Simulation summary

Formula & Symmetry & Case & Method & Average surface stress (f$_{xx}$ + f$_{yy}$)/2 (positive in tension) [N/m] \\
\hline
ScNi2Ga & Fm-3m & (100) surface, ending in half a plane of Ni over ScGa & r²SCAN & 1.4 \\
(10$\bar{1}$0) D019 Mn$_3$Ga surface & - & top layer MnGa, then 2 Mn & r²SCAN & 1.1 \\
(101) tetragonal Np(P$_2$S$_6$)$_2$ surface & I4$_1$/a & top layer 2 S, then S and P & r²SCAN & 0.2 \\
(110) monoclinic Ca$_{13}$Al$_{14}$ surface & C2/m & top layer half a layer of CaAl$_2$, then Ca & r²SCAN & 1.1 \\
(101) orthorhombic HfFeP surface & Pnma & top layer HfP, then Hf & r²SCAN & 2.1 \\
(111) fcc nickel surface & - & top layer Ni, then Ni & r²SCAN & 2.1 \\
(01$\bar{1}$) triclinic K$_2$CdCr$_2$O$_8$·2H$_2$O surface & P$\bar{1}$ & top layer KH, then O & r²SCAN & 0.0 \\
C7H8CuIN2O & P-1 & (010) surface, ending in H (out of CH) over 2 H, C, H, CO, C, CNH2, C, C (out of CH) and CH & r2SCAN+rVV10 & 0.0 \\
Ba6Ga5N & R-3c & (10-11) surface, ending in half a plane of N over Ga & r²SCAN & 0.3 \\
(100) monoclinic NiV$_2$S$_4$ surface & C2/m & top layer half a layer of Ni, then S & r²SCAN & -0.2 \\
(10$\bar{1}$0) hexagonal Zr$_9$Mo$_4$B surface & P6$_3$/mmc & top layer 2 Zr, then 2 Zr and B & r²SCAN & 0.8 \\
(100) tetragonal CoNi$_8$ surface & I4/mmm & top layer half a layer of CoNi$_2$, then 3 Ni & r²SCAN & 2.1 \\